Calculated properties

mTASK gives Ga_Ni in wolframite-type nickel(II) molybdate (substituted fraction x = 1/4) (remark: not the ground state) a net μ_spin per cell of 5 μB and a largest atomic spin magnetic moment of 1.669 μB.